First-principles data

Calculations on a titanium nitride (100)/cubic cadmium selenide (100) stack with r2SCAN+rVV10 yield a shortest nearest-neighbour distance across the interface of 2.36 angstrom and an interface dipole Δ of -1.22 eV.
Calculations on a magnesium(0001)/hafnium diselenide (0001) stack with r2SCAN+rVV10 yield a shortest nearest-neighbour distance across the interface of 2.76 angstrom and an interface dipole Δ of -1.20 eV.
With r2SCAN+rVV10, we obtain for I4/mmm In(101) on P4/nmm CaHI(001) a shortest nearest-neighbour distance across the interface of 3.75 angstrom and an interface dipole Δ of 0.235 eV.
With r2SCAN+rVV10, we obtain for P42/nmc Nb4O5(100) on P-4m2 AlInP2(100) [zincblende (110)] a shortest nearest-neighbour distance across the interface of 1.77 angstrom and an interface dipole Δ of -1.16 eV.
Calculations on a trigonal silica(10-10)/cubic zinc sulfide (110) stack with r2SCAN+rVV10 yield a shortest nearest-neighbour distance across the interface of 1.83 angstrom.
With r2SCAN+rVV10, we obtain for a neodymium monotelluride (100)/trigonal lanthanum oxide (0001) stack a shortest nearest-neighbour distance across the interface of 2.28 angstrom and an interface dipole Δ of 1.02 eV.
Calculations on a tantalum(110)/OsAl2(001) stack with r2SCAN+rVV10 yield a shortest nearest-neighbour distance across the interface of 2.63 angstrom and an interface dipole Δ of 1.82 eV.
With r2SCAN+rVV10, we obtain for a lutetium monosulfide (100)/gallium phosphide (100) stack a shortest nearest-neighbour distance across the interface of 2.66 angstrom.
Calculations on a ruthenium diboride (001)/lanthanum oxyorthosilicate (10-1) stack with r2SCAN+rVV10 yield a shortest nearest-neighbour distance across the interface of 2.06 angstrom and an interface dipole Δ of 0.522 eV.
Calculations on Pm-3m ZrRh3(100) on F-43m GaSb(100) with r2SCAN+rVV10 yield a shortest nearest-neighbour distance across the interface of 2.40 angstrom.
With r2SCAN+rVV10, we obtain for a potassium(110)/yttrium oxide (110) stack a shortest nearest-neighbour distance across the interface of 2.58 angstrom and an interface dipole Δ of 0.821 eV.
With r2SCAN+rVV10, we obtain for P63/mmc Ti2AlC(0001) on Cmcm BaZnOS(010) a shortest nearest-neighbour distance across the interface of 2.42 angstrom and an interface dipole Δ of 1.39 eV.
With r2SCAN+rVV10, we obtain for an YMg(100)/AgLaOS(102) stack a shortest nearest-neighbour distance across the interface of 2.20 angstrom and an interface dipole Δ of 0.0529 eV.
With r2SCAN+rVV10, we obtain for a Nb2AlC(0001)/molybdenum trioxide (100) stack a shortest nearest-neighbour distance across the interface of 1.98 angstrom and an interface dipole Δ of -1.75 eV.
With r2SCAN+rVV10, we obtain for a tetragonal molybdenum dioxide (001)/rhombohedral indium monoselenide (0001) stack a shortest nearest-neighbour distance across the interface of 2.71 angstrom and an interface dipole Δ of -0.271 eV.
With r2SCAN+rVV10, we obtain for a ZrRu(111)/KErS2(0001) stack a shortest nearest-neighbour distance across the interface of 3.34 angstrom and an interface dipole Δ of 2.15 eV.
Calculations on I41/amd Sn(101) on Fm-3m Na2Te(111) with r2SCAN+rVV10 yield a shortest nearest-neighbour distance across the interface of 3.17 angstrom and an interface dipole Δ of 1.20 eV.
With r2SCAN+rVV10, we obtain for an YCuS2(100)/cubic carbon(111) stack a shortest nearest-neighbour distance across the interface of 1.85 angstrom.
With r2SCAN+rVV10, we obtain for P63/mmc Hf(10-10) on Fd-3m C(100) a shortest nearest-neighbour distance across the interface of 2.30 angstrom and an interface dipole Δ of -0.823 eV.
Calculations on Cmcm HfSi2(001) on R-3c LaAlO3(10-14) with r2SCAN+rVV10 yield a shortest nearest-neighbour distance across the interface of 1.77 angstrom and an interface dipole Δ of 1.04 eV.
Calculations on an iridium monosilicide (101)/Ba3P14(011) stack with r2SCAN+rVV10 yield a shortest nearest-neighbour distance across the interface of 2.27 angstrom and an interface dipole Δ of 1.00 eV.
With r2SCAN+rVV10, we obtain for a HoHg(110)/Sr2GeSe4(100) stack, fit 2 a shortest nearest-neighbour distance across the interface of 2.69 angstrom and an interface dipole Δ of 0.554 eV.
Calculations on a scandium monotelluride (10-13)/Nb2Se9(010) stack with r2SCAN+rVV10 yield a shortest nearest-neighbour distance across the interface of 2.44 angstrom and an interface dipole Δ of -2.00 eV.
Calculations on a niobium diselenide (0001)/indium monoselenide (0001) [P6_3/mmc] stack with r2SCAN+rVV10 yield a shortest nearest-neighbour distance across the interface of 3.52 angstrom and an interface dipole Δ of 0.231 eV.